Compound  Space group  Theory  Density [g/cm³]  Mean distance to the nearest neighbour [Å]  Lattice constant a [Å]  Lattice constant c [Å]  Mean distance from the Bi site to its 12 nearest neighbours [Å]
tetragonal lanthanum bismuth scandium oxide (LaBiSc2O6)  No. 123  r²SCAN  6.661  2.190  4.052  8.105  2.884